First-principles data

Task: estimate the PBEsol result for trigonal RuPd3Co2 in #156.
Answer: volume 13.1 Å³/atom

Q: What does PBEsol+DMFT give for tetragonal Ta3Mo2Rh in #123?
A: The largest lasting moment of a d shell in the paramagnet is 0.071 μB, the largest instantaneous moment of a d shell is 1.697 μB and the mass enhancement of the quasiparticles is 1.069.

Task: estimate the PBEsol result for orthorhombic NiRu2Cu5 in #47.
Answer: energy of formation 0.21 eV/atom

Q: What does r2SCAN give for VF4 in P21/c (spins ferromagnetic)?
A: The largest spin moment on one atom is 1.003 μB.

Task: estimate the HSE06 result for CdO in F-43m.
Answer: calculated band gap 0.99 eV
In experiments on CdO (Fm-3m), the optical gap is 2.5 eV.

Q: What does PET-OMat-S (machine-learned potential) give for orthorhombic CaIrAu in #74?
A: The shear modulus (Hill average) is 47.74 GPa, the Young's modulus (Hill average) is 125.6 GPa, the Poisson's ratio (Hill average) is 0.316, the longitudinal speed of sound in a polycrystal is 3.826 km/s, the transverse speed of sound in a polycrystal is 1.985 km/s and the elastic Debye temperature is 245.3 K.

Task: estimate the PET-MAD-S 1.6 (machine-learned potential) result for tetragonal Y2NBi in #129.
Answer: bulk modulus 72 GPa

Q: What does MACE-MPA-0 (machine-learned potential) give for monoclinic BaMnSb2O8 in #12?
A: The bulk modulus is 43 GPa.

Q: What does r2SCAN give for Ti2FeIr2CuGa2 in P-4m2 (P-4m2 order with 67% unlike pairs)?
A: The net moment is 0.15 μB/atom.

Task: estimate the PET-OMat-S (machine-learned potential) result for SnGe4Si7 in P3m1 (+3% biaxial strain in the (0001) plane, other dimensions held).
Answer: energy relative to the unstrained cell 20.57 meV/atom and mean in-plane stress, positive in tension 4.519 GPa

Q: What does r²SCAN+D3(BJ) give for WMoSSe3 in P21/m (at 1.5 GPa)?
A: The hole mass (harmonic mean over directions) is 0.795 m_e.

Q: What does PBEsol give for orthorhombic Ca3TiN3 in #63?
A: The calculated band gap is 0.00 eV.

Q: What does RS-DDH give for monoclinic Al2Se3S2 in #8?
A: The calculated smallest direct gap is 3.017 eV.

Task: estimate the SCAN result for hexagonal MoGe2 in #180 (remark: doubtful: so small a gap may close between the k-points).
Answer: calculated band gap 0.04 eV
As measured, MoGe2 (phase not stated) has a band gap of 0 eV (metallic, no gap).

Q: What does PET-MAD-S 1.6 (machine-learned potential) give for trigonal TaSiC2 in #156?
A: The elastic constant C44 is 77.39 GPa, the Poisson's ratio (Hill average) is 0.297, the longitudinal speed of sound in a polycrystal is 6.526 km/s, the transverse speed of sound in a polycrystal is 3.505 km/s and the elastic Debye temperature is 505.4 K.

Q: What does r2SCAN give for tetragonal TaNbW6 in #123 (+3% (001) biaxial strain, out-of-plane dimension fixed)?
A: The energy relative to the unstrained cell is 57.24 meV/atom and the mean in-plane stress, positive in tension is 17.75 GPa.

Task: estimate the PBEsol result for monoclinic GaAl6NAs6 in #8 (uniaxially strained by -2.4% along [100]).
Answer: volume 20.4 Å³/atom

Q: What does r2SCAN give for cubic Li3TaO4 in #217 (remark: doubtful: the cell isn't fully relaxed)?
A: The median energy of the optical transitions is 9.764 eV.

Task: estimate the PBEsol result for Ti6C3N2 in C2/m.
Answer: calculated band gap 0.00 eV

Q: What does SOGGA give for stannite Cu2CoGeSe4 (remark: not the ground state)?
A: The volume is 20.3 Å³/atom.

Task: estimate the vdW-DF result for C24H12Cl4N4O2S8 in P-1 (at 1 GPa).
Answer: density of states within about 0.4 eV of the Fermi level 0.077 states/eV per atom

Task: estimate the r2SCAN result for rhombohedral HgCd3S3Te in #160.
Answer: lattice constant a 4.280 Å, lattice constant c 42.08 Å, density 5.684 g/cm³ and mean distance to the nearest neighbour 2.585 Å

Q: What does HSE06 give for HfMn2As2 in I4/mmm (-0.5% biaxial strain in the (110) plane)?
A: The volume is 14.4 Å³/atom.

Q: What does PBEsol give for tetragonal Sn4HgSeTe4 in #107?
A: The calculated band gap is 0.00 eV.